We ran r²SCAN on interstitial platinum diffusion in hexagonal La<sub>2</sub>O<sub>3</sub> (path: the lowest for long-range travel within one plane, charge 0) (remark: a rival form or path lies close; not checked against measurements) and found that its migration volume (positive if pressure raises the barrier) is -2.8 Å3, its dE_m/dε for in-plane biaxial strain, (001) plane (ε > 0 in tension) is 28 meV/%, its minimum strain derivative of the migration barrier over orientations, uniaxial stress along [100] (tensile strain positive) is -31 meV/% and its upper limit over orientations of the slope of hopping barrier versus tensile strain, uniaxial loading along [100] is 43 meV/%.

When tantalum-vacancy-assisted migration of tantalum-site germanium in α-Ta (path: the lowest for long-range travel) is calculated with RPBE (remark: the same calculation in PBEsol missed its lab check), the migration volume (positive if pressure raises the barrier) is 0.6 Å3, the dE_m/dε for in-plane biaxial strain, (110) plane (ε > 0 in tension, min. over orientations) is -46 meV/%, the dE_m/dε for in-plane biaxial strain, (110) plane (ε > 0 in tension, max. over orientations) is 42 meV/%, the minimum strain derivative of the migration barrier over orientations, uniaxial stress along [100] (tensile strain positive) is -6 meV/% and the upper limit over orientations of the slope of hopping barrier versus tensile strain, uniaxial loading along [100] is 6 meV/%.